Within DFT (r2SCAN), a sheet of Ta3MoSe5S3 is found to have a near-Fermi-level density of states (DOS, window half-width ≈ 0.4 eV) of 0.472 states/eV per atom.
A two-dimensional crystal of Janus SnSSe in P3m1 (1 layer) was studied in HSE06@PBE (remark: doubtful), where its IP equals 6.83 eV.